{"compound": "amorphous InGaZnO4 of low density (5.53 g/cm³)", "system": "Zn atom (bonded to 4 O and 1 H; to 5 O without the defect; 1.77 Å from the defect) at an O vacancy holding one H (charge +1; as H on metal; the missing O was bonded to 1 In, 1 Ga and 1 Zn; nearest metals Ga at 1.7 Å, Zn at 2.0 Å, In at 2.3 Å, Ga at 2.8 Å and Ga at 3.3 Å)", "method": "r2SCAN meta-GGA", "remark": "not checked against measurements; a learned potential made the glass; includes a lasting rearrangement of the glass; without the cell's charged background, about 0.2 eV higher per unit of positive charge; with the core hole its sign may differ", "initial-state Zn 1s binding-energy shift (relative to its element's mean in the defect-free film) [eV]": 0.63, "initial-state Zn 1s binding-energy shift (relative to the same atom without the defect) [eV]": 0.90}